Simulation summary

Formula; Symmetry; System; Method; Remark; Workfunction [eV]
tetragonal Al₂Cr(001) surface; No. 141; thickness t = 5.8 Å; DFT-PBEsol; -; 4.63
tetragonal Al₂Pt₃Nb(110) surface; No. 123; thickness t = 8.0 Å; HSEsol+SOC; -; 4.77
tetragonal Ir₄RuY₅(110) surface; No. 123; thickness t = 9.6 Å; DFT-HSE06; -; 3.64
SnAgPd₄; -; (100)-cut slab, ~8 Å thick, indexed on the ordered crystal's axes; HSE12; doubtful; 4.43